Computed values

With HSE06 hybrid DFT, we obtain for H interstitial in 10:1:1 (In:Ga:Zn) amorphous In-Ga-Zn oxide (averaged over sites) (remark: a learned potential made the glass; not checked against measurements; some of its traps are shallow in r2SCAN, and may ionise in a larger cell) an energy change from the hydride to a hydroxyl with two neighboring trapped electrons at charge -1 of -0.37 eV.

With DD-PBE0, we obtain for interstitial hydrogen in low-density amorphous InGaZnO4 (4.75 g/cm³) (averaged over sites) (remark: a learned potential made the glass; not checked against measurements; some of its traps are shallow in r2SCAN, and may ionise in a larger cell) an energy change from the hydride to a hydroxyl with two neighboring trapped electrons at charge -1 of -0.46 eV.